Simulation summary

Crystal; Symmetry; Case; Method; Result
trigonal Cs2MoI3Br3; P3m1; 1/1 superlattice; PET-OMat-S (machine-learned potential); incompressibility 6 GPa
rhombohedral Hf3Nb3Si2; R32; 1/1 superlattice; DFT (LDA); density of electronic states g(E) within roughly 0.4 eV on either side of the Fermi level 1.164 states/eV per atom